fourth transition state in the aqueous cleavage of the Si-Si bond of SiF3-Si(SiH3)2GeH3 (a cluster model of SiGe) by HF2⁻, 3 further explicit waters, etchant at 1 mol/L, associative path; at this point: H transfer by B3LYP-D4/C-PCM => d(Si–Si) for the bond to the leaving group 5.321 Å, imaginary frequency (absolute value) 663 cm^-1
a shorted capacitor of wurtzite AlN (0001) between Cr(111) electrodes, 8 cation planes thick, bcc Cr strained to fit the film, abrupt single-domain model by spin-polarized r2SCAN+rVV10 on geometries relaxed without spin (remark: the same calculation in r2SCAN+rVV10 missed its lab check; an electrode reconstructed; includes any change in the interface's bonding) => Φn(P away from electrode) − Φn(P toward electrode) -0.42 eV
O vacancy near the interface of HfO2/SiO2 on Si(001) (model 2), 2.8 Å into the amorphous SiO2 from interface 3, the second interface of SiO2 with HfO2, at a site bonded to 2 Si by HSE06 (remark: one site in one model; the carrier is trapped on other atoms nearby; its rebonding leaves an atom further out short of a bond; the defect moves or rebonds away from this site; not converged with the cell's size; this method missed its lab check) => effective U for charge state +1 -2.55 eV
bare a-InGaZnO₄ surface, one impact of a neutral 35 eV Ar atom, incident along the normal, aimed at a point 0.1 Å from the middle of the widest gap between the top atoms, on a line that passes 1.13 Å from O 1.8 Å below the top and 1.83 Å from Zn 2.4 Å below the top, slab at 0 K by PBEsol molecular dynamics (remark: not checked against measurements; one trajectory, not a mean; a learned potential made the glass) => final translational energy E_f of scattered Ar 1.69 eV, energy ratio E1/E0 of the scattered Ar projectile 4.8 %